formula & space group & method & remark & top optical phonon [cm⁻¹] \\
\hline
Sc$_{3}$C$_{2}$I & P$\bar{3}$m1 & PET-OMAD-S (machine-learned potential) & without LO-TO splitting & 566 \\